Computed values

Within B2GP-PLYP-D3(BJ)//ωB97X-D3(BJ), the gas-phase dissociative electron attachment e⁻ + Al(NEt2) → Al + NEt2⁻ (remark: not checked against measurements) is found to have a thermochemical threshold E$_{th}$(0 K) of 3.04 eV.

SiF$_{3}$CH$_{3}$/Mo$_{3}$Si(110) (Si-terminated) was studied in r2SCAN+rVV10//rev-vdW-DF2 (remark: the same calculation in rev-vdW-DF2 missed its lab check on binding energies), where its adsorption Gibbs free energy ΔG$_{ads}$(T, p) at T = 200 °C and p = 10 Pa, harmonic approximation equals 0.76 eV, its adsorption Gibbs free energy ΔG$_{ads}$(T, p) at T = 300 °C and p = 10 Pa, harmonic approximation equals 0.98 eV and its adsorption Gibbs free energy ΔG$_{ads}$(T, p) at T = 400 °C and p = 10 Pa, harmonic approximation equals 1.20 eV.

a threefold-coordinated Si atom bonded to two O and one Si near the interface of SiO$_{2}$ on Si$_{0.75}$Ge$_{0.25}$(110) strained to the in-plane lattice constant of Si (at a depth of 1.4 Å in amorphous SiO$_{2}$ from interface 1) was studied in hybrid DFT (HSE06) (remark: one site in one model; shallow levels aren't counted), where its charge state with minimum formation energy at the Si$_{0.75}$Ge$_{0.25}$ VBM equals 1 e and its stable charge state at the CBM of Si$_{0.75}$Ge$_{0.25}$ equals 0.00 e.

A C atom (bonded to 3 H and F) of intact adsorbed CH3F on OH-terminated amorphous Al$_{2}$O$_{3}$ (7.2 OH nm⁻²) (coverage = 0.90/nm2) was studied in HSE06 ΔSCF on r2SCAN+rVV10 geometries (remark: not checked against measurements; one small patch, and a learned potential made the glass; the surface is metastable, as it has a lower form; less sure, as electrons probably drifted into a level that the hole pulls down), where its shift in C 1s binding energy from that of C bonded to 3 H and F in CH$_{3}$F vapor equals -0.27 eV.

MoO/Mo$_{5}$Si$_{3}$(110) (Si-terminated) was studied in optB88-vdW//rev-vdW-DF2 (remark: the same calculation in rev-vdW-DF2 missed its lab check), where its E$_{form}$ (ref. Mo(s), H$_{2}$O(g), H$_{2}$(g)) equals 0.12 eV.

Within scalar-relativistic CCSD(T), the isolated neutral H–La diatomic system (lowest-energy state found, classical scattering from the repulsive branch, as a function of c.m. collision energy) (remark: not checked against measurements) is found to have a MTCS at 100 eV of 1.36 Å², a MTCS at 300 eV of 0.621 Å² and a MTCS at 1000 eV of 0.224 Å².

Within rev-vdW-DF2, the reaction N2* → 2 N* on Si-terminated C49-TiSi2(021) (axes a < c < b) is found to have a N···N distance in the TS, breaking bond of 1.71 Å, a modulus of the imaginary harmonic frequency of the transition structure on a rigid slab of 479 1/cm, a q$_{ads}$(TS), net Bader charge of -2.99 e and a ZPE correction to the forward barrier of -0.04 eV.

Ge–Sn bond cleavage in GeF$_{3}$-SnH$_{3}$ (a cluster model of GeSn) by OH⁻ in aqueous solution (with 3 extra explicit water molecules and 1 M etchant, via an associative route) was studied in ωB97M-V/C-PCM//B3LYP-D4 (remark: this method missed its lab check; the change with temperature is unreliable), where its log10 of the per-bond transition state theory rate in s⁻¹ at 80 °C in 1 M etchant equals -2.2.

Na on Hf's site in monoclinic HfO2 (P21/c) (net spin 0 μB at charge -1 and 1 μB at charge -2) was studied in DD-r2SCAN (remark: one charge is never the lowest (negative U)), where its mass-weighted displacement ΔQ between charge states -1 and -2 equals 7.03 amu^½ Å and its maximum atomic displacement between charge states -1 and -2 equals 1.51 Å.

Within r2SCAN+rVV10, single Sn atom on free-standing ML 1H-MoS$_{2}$ with one empty S column (adatom at its adsorption site, supercell with 79 sheet atoms) is found to have an ε$_{HOMO}$ relative to E$_{vac}$ on the atom's side of -5.48 eV and a lowest unoccupied molecular orbital (LUMO) energy with respect to the vacuum on the atom's side of the sheet of -4.91 eV.

the reaction NbCp(CO)4(g) + 11/3 SiH2I2(g) → NbSi2(s) + 5/3 SiI4(g) + 5/3 CH3CCH(g) + 4 CO(g) + 5/2 H2(g) + 2/3 HI(g) was studied in ωB97M(2) with measured sublimation enthalpies and rev-vdW-DF2's formation energy of the solid (remark: the same calculation in ωB97M-V missed its lab check), where its reaction enthalpy ΔH at T = 298 K equals 2.87 eV.

the Si$_{3}$H$_{8}$* fragmentation step giving SiH$_{3}$SiH$_{2}$* + SiH$_{3}$* on a CoSi$_{2}$(110) slab with an Co/Si mixed termination was studied in harmonic transition-state theory on optB88-vdW//rev-vdW-DF2 (remark: the same calculation in rev-vdW-DF2 missed its lab check on barriers; a bond is so stretched that an adsorbate may be little more than its pieces; a lower path, on which other bonds change too, may exist; it probably has a faster way to split; only an estimate, as no saddle converged; a reactant or product has no intact minimum), where its log₁₀(k_−1/s⁻¹), reverse step, per site with θ = 1 for each reacting adsorbate, T = 300 °C equals -4.7.

Within rev-vdW-DF2, lone aluminum atom on a free-standing one-layer 1H-NbS$_{2}$ membrane with one missing S atom in the top face (remark: not checked against measurements) is found to have a crossing barrier from the upper face to the lower face, with the landed adatom as initial state of 2.35 eV and a penetration barrier from below, relative to the landing site of 2.19 eV.

A Zn atom (neighbours O at 1.92, 1.99 and 2.14 Å; H at 1.66 Å; nearest metal Ga at 2.94 Å; 1.66 Å from the defect) at an O vacancy holding two H (charge 0; as two H on metals; the missing O was bonded to 3 In and 1 Zn; nearest metals Zn at 1.9 Å, In at 2.2 Å, In at 2.2 Å, In at 2.3 Å and Ga at 3.1 Å) in a-InGaZnO$_{4}$ (cooling rate 3 K/ps) was studied in r2SCAN ΔSCF (remark: not checked against measurements; a learned potential made the glass), where its Zn 2p binding energy relative to the average for zinc in the defect-free film equals 0.19 eV.

Within r2SCAN-D4//ωB97X-D3(BJ), the gas-phase ion-pair formation e⁻ + MgH(iPr) → Mg(iPr)⁺ + H⁻ + e⁻ (remark: not checked against measurements) is found to have a thermochemical threshold E$_{th}$(0 K) of 8.45 eV.

The etch step (*N)2(*NH)SiBr + H2O(g) → (*N)2SiBr(OH)···*NH2 (H2O adding across the Si-N back bond (to *NH)) on (0001) surface of β-Si$_{3}$N$_{4}$ terminated by NH$_{2}$ (6.0 nm⁻²) and NH (6.0 nm⁻²) (computational cell spanning 1.50 nm² in the surface plane) was studied in RPBE//r2SCAN+rVV10 (remark: not checked against measurements; other bonds change too; the product isn't quite the equation's), where its E$_{rxn}$ (product minus isolated reactants) equals -0.72 eV.

Within DFT (r2SCAN), diffusion of interstitial chlorine in cubic palladium (Fm$\bar{3}$m, cubic) (rate-limiting transition state for 3D diffusion, Cl adjacent to 7 Pd) (remark: run without spin, though r2SCAN would give the crystal moments) is found to have a ħω of Cl (softer of two modes perpendicular to the path, fixed host) of 49 meV and a vibrational quantum of Cl for the higher of two modes orthogonal to the reaction coordinate (rigid host) of 49 meV.

TiO$_{2}$ (rutile, 8 f.u.) with Be-for-Ti substitution (×1) and interstitial Be (×1) (energetically most favorable arrangement found, stress-free (P1), referred to the ideal rutile cell with a ≤ b) was studied in DFT (LDA) (remark: the same calculation in r2SCAN+rVV10 missed its lab check; the rutile cell is partly reconstructed; the cell is polar, so this may be a frozen ferroelectric's response; undoped rutile TiO2 comes out much too soft), where its a-axis soft-mode frequency equals 37 1/cm, its soft-mode wavenumber along b equals 37 1/cm, its soft-mode frequency along the c axis equals 231 1/cm, its a-axis soft-mode contribution normalized to the a-axis ionic dielectric constant equals 0.55, its ratio of the soft-mode dielectric strength to the ionic permittivity along b equals 0.37 and its c-axis soft-mode contribution normalized to the c-axis ionic dielectric constant equals 0.23.

Within r2SCAN+rVV10, the reaction PH3(g) → PH2* + H* (dissociative adsorption) at the two atoms of one dimer (bare As and bare As) on c(4×4)β reconstruction of clean GaAs(001) (middle dimer of the dimer group, 1.28 nm² slab cell) (remark: not checked against measurements) is found to have an energy of adsorption before reaction, with negative values for bound states of -0.27 eV.

Within r2SCAN+rVV10, the band of the Al-N stretch of NH2 bonded to Al (mixed with the motion of the slab's own bonds; one mode per cell) at the reacting site after the step N-H* + SiMe3(NMe2) → N-SiMe3* + HNMe2 on AlN(10$\bar{1}$0) slab with a single H adsorbed on every top-layer N and a single NH$_{2}$ on every top-layer Al (cell covering 0.9 square nanometres) (remark: the product may have lower forms) is found to have a mean length of the bonds involved in the stretch of 1.827 Å, a bond-projected interatomic force constant in Cartesian coordinates of 15.5 eV/Å² and a share of the assigned vibration in the band of 71 %.

Within PBE0-D3(BJ)//ωB97X-D3(BJ), dissociative electron ionisation of an isolated FeCl(CO)$_{4}$ molecule into FeCl(CO)$_{3}$⁺, neutral CO and 2 outgoing electrons (remark: not checked against measurements) is found to have a thermochemical threshold E$_{th}$(0 K) of 8.78 eV.

Within ωB97M-V without VV10//ωB97X-D3(BJ), gaseous TeO2 (name: tellurium dioxide) (remark: not checked against measurements) is found to have a mean static electronic polarisability of 6.09 Å3.

Within rev-vdW-DF2, the band of the Sb-H stretch of SbH2 bonded to Ge (2 modes per cell) at the reacting site after the step SbH3(g) → SbH2* + H* (at the two atoms of one dimer (bare Ge and bare Ge)) on Si(001)-2×1 with all other surface sites capped by H (cell covering 2.4 square nanometres) (remark: the product may have lower forms) is found to have a harmonic freq. (intensity-weighted avg.) of 1847 1/cm.

Within hybrid DFT (HSE06), a silicon substitutional on zirconium in monoclinic zirconium(IV) oxide (P2$_{1}$/c, monoclinic) (spin magnetic moments of 0 and 1 μB in charge states 0 and -1, respectively, metastable in charge state 0) is found to have a mass-weighted displacement ΔQ between charge states 0 and -1 of 5.55 amu^½ Å and a maximum atomic displacement between charge states 0 and -1 of 0.55 Å.

a V_O in an a-HfO$_{2}$ stack with W(110) electrodes on both sides and 6.2 excess O/nm² (within the amorphous HfO$_{2}$ layer, d = 4.0 Å from the electrode's outermost plane, interface 1, 4 Hf neighbours, 8.8×10¹³ cm^-2) was studied in LAK (remark: one site in one model; only metastable here; includes a wider rearrangement of the stack; not checked against measurements), where its E^f at E$_{F}$ of the metal electrode, vs. O$_{2}$ molecules equals 6.07 eV, its ΔE$_{scav}$ for O from this site to an interstitial position in the bulk-like part of the electrode (< 0 favourable) equals 6.56 eV and its interface segregation energy of O from this site, nearer interface (negative if favourable) equals 2.19 eV.

scission of surface-bound CHCHCH into surface-bound C$_{2}$H$_{2}$ and CH on the Al termination of θ-CuAl$_{2}$(001) was studied in r2SCAN+rVV10//rev-vdW-DF2 (remark: the same calculation in rev-vdW-DF2 missed its lab check; a much lower path may exist), where its activation energy from the adsorbed reactant equals 1.55 eV.

Within DFT (LDA), perovskite SrTiO3 ((110) film at +3% biaxial strain, space group Cc, pseudocubic axes a ≤ b, single domain at 0 K and fixed strain) (remark: the same calculation in r2SCAN+rVV10 missed its lab check; the cell is polar, so this may be a frozen ferroelectric's response; omits the quantum motion that keeps real SrTiO3 non-polar) is found to have an isotropic average of the static dielectric tensor of 114, a through-thickness static relative permittivity of 106, a static dielectric constant ε$_{0}$ in the a direction of 133, an ε$_{b}$(0) of 133 and a c-axis static dielectric constant of 74.9.

Within ωB97M-V//r2SCAN+rVV10, the reaction O-H* + MoOF4 → O-MoOF3* + HF on amorphous TiO$_{2}$ surface with an OH density of 4.1 nm⁻² (cell footprint 1.46 nm²) (remark: r2SCAN+rVV10 missed its lab check on barriers; one patch of a glass that a learned potential made) is found to have a transition-state energy relative to the adsorbed state of 0.72 eV and a transition-state energy relative to the separated reactants of -0.71 eV.

The reaction Si-CH3 + H2 → Si-H + CH4 of one molecule with one Si-CH3 bond in amorphous SiCN:H dielectric whose H atomic fraction is 39% (represented by Si$_{36}$N$_{22}$C$_{28}$H$_{54}$) (one bond selected for low E$_{product}$, r = 1.85 Å, θ(Si–C–X) = 108°/110°/114°, nearest neighbors of attacked Si: 2 N and 2 C, of leaving C: 3 H and 1 Si) was studied in PBE0-D3(BJ) on r2SCAN+rVV10 geometries (remark: the same calculation in r2SCAN+rVV10 missed its lab check on reaction energies; the glass is a bond-switching model), where its overall reaction energy from the separated molecule and glass to the reacted glass and gaseous by-product (negative if exothermic) equals -0.56 eV.

Within hybrid DFT (HSE06), the complex formed by a missing gallium atom and a germanium substitutional on gallium in wurtzite gallium mononitride (charge 0, spin 1, about C1 symmetry, nucleus: Ga with 4 N at 1.92 to 1.95 Å, 1.92 Å from the atom with the most spin, the lower in isotropic coupling's size of 2 such) (remark: the isotropic part lacks core polarization) is found to have an isotropic hyperfine parameter a(⁶⁹Ga) of -51.4 MHz and a b(⁶⁹Ga) (axial hf term, A∥ = a + 2b) of 0.48 MHz.

the first intermediate in the aqueous cleavage of the Si-N bond of SiF3-N(SiH3)2 (a cluster model of silicon nitride) by NH2OH (by its O) (3 further explicit waters, etchant at 1 mol/L, associative path; at this point: adduct) was studied in ωB97M-V/SMD//B3LYP-D4, where its Si-N Wiberg bond order (bond to the leaving group) equals 0.73, its IAO charge on the central Si atom equals 1.95 e, its intrinsic atomic orbital (IAO) charge of the departing nitrogen equals -1.33 e and its Wiberg bond order of the new Si–O bond equals 0.66.

Within DFT-PBEsol, a (001) superlattice of perovskite SrTiO3 and BaZrO3 (3 and 1 cation planes in turn, stress-free, space group Pc, pseudocubic axes a ≤ b, single domain at 0 K and fixed strain) (remark: the same calculation in r2SCAN+rVV10 missed its lab check; the cell is polar, so this may be a frozen ferroelectric's response; omits the quantum motion that keeps real SrTiO3 non-polar) is found to have an isotropic average of the static dielectric tensor of 61.7, a static dielectric constant perpendicular to the layers of 85.4, a static dielectric constant ε$_{0}$ in the a direction of 49.9, an ε$_{b}$(0) of 49.9 and a c-axis static dielectric constant of 85.4.